First-principles data

Within r2SCAN meta-GGA, Cr_Si at the 90° Shockley partial in elemental silicon in Fd3̄m (Burgers vector 1/6⟨112⟩, line along ⟨110⟩, glide plane (111), core structure: glide set, with the single-period reconstruction, one defect per 15.4 Å of line) is found to have a dNN(Cr), bulk, q = 0 of 2.41 angstrom, a Lowdin charge of Cr, bulk defect in charge state 0 of 0.72 e, a Hirshfeld μ(Cr), bulk site, charge state 0 of 2.75 Bohr magnetons and a bulk defect relaxation volume (q = 0) of 3.4 Å³.